{"formula": "In4As3P", "sg": "P-43m", "case": "interstitial As, in the growth that favours it most", "xc": "r2SCAN+rVV10 with HSE06 band edges", "remark": "further charges may be stable", "E_form at the VBM (q = +3) [eV]": 2.29, "E_form at the VBM (q = +2) [eV]": 2.48, "E_form at the VBM (q = +1) [eV]": 2.30, "E_form at the VBM (q = 0) [eV]": 2.94, "E_form at the VBM (q = -1) [eV]": 4.01}
{"formula": "TmPd2Si2", "sg": "I4/mmm", "case": "(103) face, outermost layer Pd, subsurface Si", "xc": "r²SCAN", "outward displacement of the outermost Pd atoms relative to the slab centre [Å]": -0.27}